First-principles data

Q: What does GW (G0W0 from LDA) give for NaMgP (P6$_3$mc) (+2.25% equibiaxial strain in (0001))?
A: The calculated smallest direct gap is 1.632 eV.